Within r2SCAN+rVV10, wz-AlN:Mg,Hf with 16.7% Mg and 16.7% Hf as percentages of all cation sites ((0001) film at 0% biaxial strain, one quasi-random Al32Mg8Hf8N48 cell) is found to have a density of 4.789 g/cm³, an effective polar phonon frequency (perpendicular to c) of 610 cm-1 and an effective polar phonon frequency (along c) of 504 cm-1. Within r2SCAN+rVV10, monoclinic (P21/c) Hf0.5Zr0.5O2 with Nd on 12.5% of the cation sites and compensating vacancies on 3.12% of the O sites (stress-free, one quasi-random Hf14Zr14Nd4O62 cell) is found to have a density of 7.758 g/cm³ and an effective polar phonon frequency of 328 cm-1. Within r2SCAN+rVV10, monoclinic P21/c HfO2 with 3.12% cation-site Mg doping and 1.56% of O sites vacant for charge compensation (clamped to the polar phase's (111) plane at -2% biaxial strain, in its own lowest orientation, one quasi-random Hf31MgO63 cell) (remark: the monoclinic phase is strongly distorted) is found to have a density of 9.997 g/cm³ and an effective polar phonon frequency of 311 cm-1. Within r2SCAN meta-GGA, amorphous Mo36Si18N46 (without spin) (remark: not checked against measurements; a learned potential made the glass) is found to have a density of 6.60 g/cm³ and a density of states at the Fermi level of 0.28 states/(eV atom). tetragonal (P42/nmc) ZrO2 with Al on 6.25% of the cation sites and F on 3.12% of the anion sites (stress-free, one quasi-random Zr30Al2O62F2 cell) was studied in r2SCAN+rVV10, where its density equals 5.925 g/cm³ and its effective polar phonon frequency equals 231 cm-1. wz-AlN:Ca,Hf with 16.7% Ca and 16.7% Hf as percentages of all cation sites ((0001) film at +2% biaxial strain, one quasi-random Al32Ca8Hf8N48 cell) was studied in r2SCAN+rVV10, where its density equals 4.610 g/cm³, its effective polar phonon frequency (perpendicular to c) equals 543 cm-1 and its effective polar phonon frequency (along c) equals 458 cm-1. Within r2SCAN+rVV10, polar orthorhombic HfO2 (space group 29) with a cation-site Si fraction of 6.25% ((111) film at +2% biaxial strain, one quasi-random Hf30Si2O64 cell) (remark: the polar phase is strongly distorted) is found to have a density of 9.933 g/cm³ and an effective polar phonon frequency of 266 cm-1. Within GGA-PBEsol, site-exchange disorder in hexagonal tantalum disilicide (P6_222, no. 180) (long-range order parameter 0.76, where 1 is ordered and 0 random) is found to have a density of 8.94 g/cm³ and a volume change from the perfect crystal with as many sites (uncertain by 0.5 points or more) of 2.5 %. a-Cu65O35 (melt-quenched) was studied in GGA-PBEsol (remark: a learned potential made the glass), where its density equals 6.22 g/cm³. Within r2SCAN+rVV10, amorphous SiO2 of ordinary density, built by bond switching (over 5 cells of 108 atoms) (remark: the glass is a bond-switching model) is found to have a density of 2.24 g/cm³. solid Ru(C5Me5)(C5H7N2) (C5H7N2 has SMILES Cc1cc(C)[n-]n1) (molecular crystal, space group P212121, 4 formula units per primitive cell) was studied in rev-vdW-DF2, where its density equals 1.568 g/cm³, its shortest lattice constant equals 10.665 Å, its middle lattice constant equals 10.807 Å, its longest lattice constant equals 12.183 Å and its lowest optical phonon wavenumber at Γ equals 27 cm-1. Within r2SCAN+rVV10, P42/nmc-phase HfO2 whose cation sites are 18.8% Er and whose O sites are 4.69% vacant, the vacancies compensating the dopant (stress-free, one quasi-random Hf26Er6O61 cell) (remark: the tetragonal cell is distorted, and is tetragonal only on average; nearer to cubic than to tetragonal) is found to have a density of 10.270 g/cm³. polar Pca2₁ Hf0.5Zr0.5O2 containing Be on 3.12% of cation sites together with compensating O-site vacancies on 1.56% of O sites (stress-free, one quasi-random Zr16Hf15BeO63 cell) was studied in r2SCAN+rVV10, where its density equals 7.970 g/cm³ and its effective polar phonon frequency equals 309 cm-1. Within rev-vdW-DF2, solid Mo(C5Me5)(NtBu)Cl2 (molecular crystal, space group P212121, 4 formula units per primitive cell) is found to have a density of 1.448 g/cm³, a shortest lattice constant of 8.557 Å, a middle lattice constant of 11.801 Å and a longest lattice constant of 16.954 Å. Within r2SCAN+rVV10, polar Pca2₁ ZrO2 containing La on 6.25% of cation sites together with compensating O-site vacancies on 1.56% of O sites (stress-free, one quasi-random Zr30La2O63 cell) is found to have a density of 6.039 g/cm³ and an effective polar phonon frequency of 292 cm-1. Randomly distributed N interstitials in hexagonal elemental ruthenium (P6_3/mmc, no. 194) (3.1 per 100 lattice sites) was studied in GGA-PBEsol, where its density equals 12.5 g/cm³ and its volume change from the perfect crystal with as many sites (uncertain by 0.5 points or more) equals 1.8 %.